DFT results

Zn$_{3}$Cu (No. 59) by r2SCAN => resistivity times mean free path along worst axis 8.80 ×10⁻¹⁶ Ω m²
NpMoO$_{6}$H$_{2}$ (No. 2) by r²SCAN+U => field gradient Vzz (Mo) -19.6 ×10²¹ V/m², field gradient's asymmetry (Mo) 0.27, quadrupole coupling size (Mo) 10.4 MHz, highest NQR line (Mo) 3.08 MHz, field gradient Vzz (H) 3.94 ×10²¹ V/m², field gradient's asymmetry (H) 0.07